Computed values

Within DD-r²SCAN, an oxygen interstitial (O(i)) in alpha-quartz SiO2 (net spin 1 μB at charge -1 and 0 μB at charge -2, in a metastable form at charge -2) (remark: one vibration describes it poorly; such barriers missed their lab check, and real ones can be far lower) is found to have an activation barrier for capture of a hole at charge -2, Marcus model of 1.68 eV.

Interstitial N in HfZrO4 [Cmmm] was studied in DD-RSH-CAM (remark: a lower state may be missing; this method missed its lab check), where its charge-state transition level (+3/+2) referenced to the VBM equals 2.10 eV, its charge-state transition level (+3/+2) under the CBM equals 4.35 eV, its charge-state transition level (0/−1) referenced to the VBM equals 3.06 eV, its charge-state transition level (0/−1) under the CBM equals 3.39 eV, its charge-state transition level (−1/−3) referenced to the VBM equals 4.38 eV and its charge-state transition level (−1/−3) under the CBM equals 2.07 eV.

Within rev-vdW-DF2, the band of the bend of SiH bonded to three Si (4 modes per cell) at the reacting site before the step Si-H* + HfCp(NMe2)3 → Si-Hf(C5H5)(NMe2)2* + HNMe2 on Si(100)-(2×1), with one H on each dimer atom (1.2 nm² cell) (remark: not checked against measurements) is found to have an IIR per cell (E ⊥ surface) of 0.4 km/mol.

Within ωB97M-V//ωB97X-D3(BJ), anion dissociation (IrHF2⁻ → IrF2⁻ + H, gas phase) (remark: not checked against measurements) is found to have a ΔE of dissociation at 0 K of 2.55 eV.